Computed values

r2SCAN gives the (111) surface plane of Hf3Si in No. 221 (terminated by Hf3Si over Hf3Si) an outward relaxation of surface Hf atoms relative to the slab center of -0.07 angstrom and an outward relaxation of surface Si atoms relative to the slab center of -0.05 angstrom.

HSE06 gives N migration by the interstitial mechanism in CdTe in F-43m (zinc-blende, charge +1, unpaired electrons: 2) a three-dimensional migration energy of 0.91 eV.

r2SCAN gives the (001) surface of BaAg2TiS4 in I222 (ending in Ag over 2 S, from the bulk band edges) a CBM depth below vacuum of 4.32 eV.

HSE06 predicts that the (10-10) surface of CdZn4S5 in P3m1 (ending in Zn5S5 over Cd2Zn3S5, from the bulk band edges) has an ionization energy of 6.51 eV.

r2SCAN predicts that the (100) surface plane of double perovskite barium indium tantalate (terminated by O over 2 Ba and, on the other side, terminated by InTaO4 over O) has a surface energy averaged over both terminations of 1.20 J/m2, an energy of occupied surface states above the valence band maximum of 0.63 eV and a mean direction-averaged surface stress (tensile positive) of 2.2 N/m.

r2SCAN predicts that the (011) surface plane of NiSbTe in No. 31 (terminated by Te over Sb) has a vacuum work function of 4.76 eV.

r²SCAN with HSE06 band edges predicts that Ni substituting for Sn (NiSn) in SnBiSbO6 in No. 149 (remark: further charges may be stable) has a 300 K emission peak width (FWHM) for capture of a CBM electron by the -1 charge state of 0.65 eV.

r²SCAN+rVV10 with HSE06 band edges gives a H interstitial (H(i)) in In2GeSe in No. 122 (in the growth that favours it most) a defect formation energy ΔH_D,q (q = +1, E_F = E_V) of 0.80 eV and a defect formation energy ΔH_D,q (q = 0, E_F = E_V) of 1.28 eV.

DD-RSH-CAM predicts that Zr substituting for Zn (ZrZn) in sphalerite zinc telluride has an emission linewidth at 300 K for hole capture by the 0 charge state of 0.23 eV.

r2SCAN predicts that the (010) surface plane of PdRh2Mg8 in No. 12 (terminated by PdRh2Mg8 over PdRh2Mg8) has a half the trace of the surface stress tensor (tensile positive) of 0.9 N/m.

r²SCAN+rVV10 with HSE06 band edges predicts that Hg on Cu's site in CuHgSeBr in Pmma (remark: further charges may be stable) has a charge-state transition level (+/-) referenced to the VBM of 1.23 eV and a charge-state transition level (+/-) under the CBM of 0.58 eV.

r2SCAN predicts that the (001) surface plane of Bi2Ca2O2S3 in No. 12 (terminated by half a plane of S over Bi, from the bulk band edges) has an ionization energy of 5.14 eV.